Computed values

crystal & symmetry & system & functional & remark & result \\
\hline
Ti₃Co₅Al₂ & P4/mmm, tetragonal & - & GGA-PBEsol & - & a-axis lattice constant 2.912 Å; lattice constant c 14.38 Å; ρ_calc 6.705 g cm⁻³; average nearest-neighbor distance ⟨dNN⟩ 2.504 Å; minimum nearest-neighbour distance 2.488 Å \\
HfTi₃C₂N₂ & R3̄m, rhombohedral & - & HSE & - & density of electronic states g(E) within roughly 0.4 eV on either side of the Fermi level 0.257 states/eV per atom \\
Ti₆AlPb & P3̄m1, trigonal & - & GGA-PBEsol & - & bulk elastic modulus 121 GPa \\
Hf2PtSe4Te2 & Cm & sheet, 1 layer & DFT-LDA & doubtful & CBM depth below vacuum 4.81 eV \\
TaTi₃Cu₆Ga₂ & Cm, monoclinic & - & HSE & doubtful & formation energy per atom -0.06 eV atom⁻¹ \\
BaAgCuS₂ & Cmme, orthorhombic & - & GGA-PBEsol & doubtful & average ε∞ 8.191; zero-frequency electronic refractive index (directional average) 2.862 \\
Nb₂NiS₄ & P1̄, triclinic & - & optPBE-vdW & - & density of electronic states g(E) within roughly 0.4 eV on either side of the Fermi level 0.679 states/eV per atom \\
KH₂NiPO₅ & Pmn2₁, orthorhombic & - & HSE & - & formation energy per atom -1.85 eV atom⁻¹ \\
InSn3 & I4/mmm & (100) surface, 7.0 Å film & HSE & - & work function 3.98 eV \\
BaNiF6 & R-3m & (11-20) surface, 7.3 Å film & r²SCAN & - & CBM depth below vacuum 6.90 eV \\
TiVO₄ & Pmc2₁, orthorhombic & neutral vacancy on the Ti sublattice (v_Ti), vs. pure elements, 24 atoms/cell & r2SCAN+D3(BJ) & doubtful: it includes the strain energy of another functional's geometry & defect formation energy 9.90 eV \\
Cu2PSe4 & I-42m & S substituting for Se, 1 in 20 & HSE & doubtful: it includes the strain energy of another functional's geometry & ΔE_sub -0.18 eV \\